Calculations on the reaction [C6H6N]* + Hf(MeCp)2Me2 → Me* + [C6H6N]Hf(MeCp)2Me (Hf(MeCp)2Me2 = dimethylbis(methylcyclopentadienyl)hafnium) at a full inhibitor layer of aniline (bound by aniline + OH* → C6H6N* + H2O; 4.2 per nm²) on amorphous HfO2 with 6.7 OH/nm² (A = 1.19 nm², P = 10 Pa) with transition-state theory on optB88-vdW//r2SCAN+rVV10 (remark: not checked against measurements; one patch of a glass that a learned potential made; with estimated vibrations) yield a Arrhenius activation energy of desorption of the gaseous product (250 °C) of 1.43 eV and a log10 of the rate constant of desorption of the gaseous product in s⁻¹ (250 °C) of 6.1. With optB88-vdW//r2SCAN+rVV10, we obtain for the reaction O-H* + HfCp(NMe2)3 → O-Hf(C5H5)(NMe2)2* + HNMe2 (HfCp(NMe2)3 = (cyclopentadienyl)tris(dimethylamido)hafnium) at a full inhibitor layer of bis(dimethylamino)dimethylsilane (bound by SiMe2(NMe2)2 + H* → SiC4H12N* + C2H7N; 2.1 per nm²) on amorphous SiO2 with 4.1 OH/nm² (in-plane cell area 1.45 nm²) (remark: not checked against measurements; includes a rearrangement of the surface; one patch of a glass that a learned potential made; the slab has a lower form) a reaction energy (from the separated reactants to the adsorbed products) of -1.10 eV and a reaction energy (from the separated reactants to the separated products) of -0.66 eV.